Computed values

cubic GeSb(0 0 1) (space group Fm-3m), film thickness 5.7 Å | PBEsol | average DOS within approximately ±0.2 eV of the Fermi level 0.372 states/eV per atom
tetragonal CoNiSi4(1 0 1) (space group P4/mmm), film thickness 9.3 Å | LDA | average DOS within approximately ±0.2 eV of the Fermi level 0.238 states/eV per atom
tetragonal SrPd2Ge2(1 0 0) (space group I4/mmm), film thickness 8.7 Å | optB88-vdW | average DOS within approximately ±0.2 eV of the Fermi level 0.569 states/eV per atom
LiMg2 (space group P-3m1), (10-10) surface, 8.2 Å film | PBEsol | average DOS within approximately ±0.2 eV of the Fermi level 0.414 states/eV per atom
BaCu2PAs (space group I4mm) | WC | average DOS within approximately ±0.2 eV of the Fermi level 0.470 states/eV per atom
rhombohedral Hf2TiSe6 (space group R-3) | PBE+D3(BJ) (remark: doubtful) | average DOS within approximately ±0.2 eV of the Fermi level 0.136 states/eV per atom
Hg2AsI (space group R3m), (11-20) surface, 8.9 Å film | AM05 (remark: doubtful) | average DOS within approximately ±0.2 eV of the Fermi level 0.456 states/eV per atom
RuCoSi2, (100) film, about 9 Å thick, with Pt for the outermost Ru | PBE | average DOS within approximately ±0.2 eV of the Fermi level 0.622 states/eV per atom | spin polarisation of the electronic states near the Fermi level 13.05 % | maximum local spin moment 0.533 μB
cubic Ti(1 1 0) (space group Fm-3m), film thickness 8.6 Å | PBE | average DOS within approximately ±0.2 eV of the Fermi level 1.435 states/eV per atom
TiNbCN (space group P4/mmm) | PBE | average DOS within approximately ±0.2 eV of the Fermi level 0.391 states/eV per atom | average electron speed at the Fermi level 7.052 10⁵ m/s
tetragonal Al2MnCu(1 1 0) (space group P4/mmm), film thickness 4.0 Å | LDA | average DOS within approximately ±0.2 eV of the Fermi level 0.570 states/eV per atom | spin polarisation of the electronic states near the Fermi level -42.81 % | maximum local spin moment 3.389 μB
monoclinic IrAgTe4(0 1 0) (space group P2_1/c), film thickness 9.9 Å | PBEsol | average DOS within approximately ±0.2 eV of the Fermi level 0.325 states/eV per atom
orthorhombic Fe2PtNi (space group Pmmm) | PBEsol | average DOS within approximately ±0.2 eV of the Fermi level 0.625 states/eV per atom | average electron speed at the Fermi level 4.103 10⁵ m/s | spin polarisation of the electronic states near the Fermi level -44.98 % | maximum local spin moment 2.732 μB
CrB-type CaSi (space group Cmcm) | PBEsol | average DOS within approximately ±0.2 eV of the Fermi level 0.464 states/eV per atom | average electron speed at the Fermi level 3.732 10⁵ m/s
orthorhombic SrCu2O3(1 0 0) (space group Cmmm), film thickness 9.8 Å | r2SCAN | average DOS within approximately ±0.2 eV of the Fermi level 0.531 states/eV per atom
Si3Ge2Sn (space group P3m1) | LDA (remark: doubtful) | average DOS within approximately ±0.2 eV of the Fermi level 0.064 states/eV per atom
hexagonal HfMoN2(11-20) (space group P-6m2), film thickness 4.5 Å | PBEsol | average DOS within approximately ±0.2 eV of the Fermi level 0.578 states/eV per atom
PdNiSi2 (space group P21/m) | r2SCAN | average DOS within approximately ±0.2 eV of the Fermi level 0.301 states/eV per atom
tetragonal LaPd2Sb2(1 0 0) (space group P4/nmm), film thickness 4.7 Å | r2SCAN (remark: doubtful: the average over energy may be far from the value at the Fermi level itself, and can even change the other way) | average DOS within approximately ±0.2 eV of the Fermi level 0.475 states/eV per atom
PtAuSn8 (space group C222), (010) surface, 11.8 Å film | r2SCAN | average DOS within approximately ±0.2 eV of the Fermi level 0.436 states/eV per atom
hcp Ru (space group P63/mmc), (0001) surface, 6.4 Å film | LDA | average DOS within approximately ±0.2 eV of the Fermi level 0.889 states/eV per atom
WMo (space group Imma), (001) surface, 8.9 Å film | PBEsol | average DOS within approximately ±0.2 eV of the Fermi level 0.858 states/eV per atom
rhombohedral Fe2O3(0001) (space group R-3c), film thickness 6.6 Å | WC | average DOS within approximately ±0.2 eV of the Fermi level 0.723 states/eV per atom | spin polarisation of the electronic states near the Fermi level -98.79 % | maximum local spin moment 3.553 μB
monoclinic Cu2Zn(1 0 0) (space group C2/m), film thickness 15.7 Å | LDA | average DOS within approximately ±0.2 eV of the Fermi level 0.315 states/eV per atom
hexagonal TaNbC2 (space group P-6m2) | PBEsol | average DOS within approximately ±0.2 eV of the Fermi level 0.816 states/eV per atom | average electron speed at the Fermi level 3.563 10⁵ m/s | Hill shear modulus 125.8 GPa | Hill-averaged Young's modulus 330.9 GPa | C11 506.7 GPa | C12 178.4 GPa
orthorhombic NiB(0 0 1) (space group Cmcm), film thickness 10.4 Å | LDA | average DOS within approximately ±0.2 eV of the Fermi level 0.279 states/eV per atom
Ag(0 0 1), film thickness 8.1 Å | WC | average DOS within approximately ±0.2 eV of the Fermi level 0.287 states/eV per atom
tetragonal TiMoN(1 0 0) (space group I-4m2), film thickness 4.2 Å | r2SCAN | average DOS within approximately ±0.2 eV of the Fermi level 0.522 states/eV per atom
α-Sn (space group Fd-3m) | PBEsol+D3 (remark: doubtful) | average DOS within approximately ±0.2 eV of the Fermi level 0.067 states/eV per atom
Au3Cu, slab model of the (111) surface, thickness: approx. 9 Å | PBEsol (remark: doubtful) | average DOS within approximately ±0.2 eV of the Fermi level 0.233 states/eV per atom
orthorhombic Hf2TiC3(0 1 0) (space group Immm), film thickness 9.0 Å | r2SCAN | average DOS within approximately ±0.2 eV of the Fermi level 0.142 states/eV per atom
WP, slab model of the (11-20) surface, thickness: approx. 10 Å | PBEsol | average DOS within approximately ±0.2 eV of the Fermi level 0.721 states/eV per atom